First-principles data

[r²SCAN+U] MnNa6O4 (P6_3mc, #186): magnetisation μ0M = 0.39 T
[r²SCAN+U] InGaUBr6 (P-31c): magnetisation μ0M = 0.068 T
[r²SCAN+U] MnBiTlF6 (P-31c, #163): magnetisation μ0M = 0.33 T
[r²SCAN+rVV10] Pu2NaTe3 (Immm, #71): magnetisation μ0M = 0.66 T, spin polarization of the density of states at the Fermi level = 100 %
[r²SCAN+rVV10] K3Cr2UTe6 (C2/m): magnetisation μ0M = 0.28 T
[r²SCAN+U] Ba3VB3O9 (R-3, #148): magnetisation μ0M = 0.11 T
[r2SCAN] OsNaKF6 (P312, #149): magnetisation μ0M = 0.15 T
[r2SCAN] LaSr8 (I4/mmm, #139): magnetisation μ0M = 0.015 T, spin polarization of the density of states at the Fermi level = 12 %